First-principles data

When a discandium carbide (01-11)/silver indium telluride (001) junction is calculated with r²SCAN+rVV10, the closest atomic contact across the interface is 2.28 Å and the dipole potential step across the interface is -1.83 eV.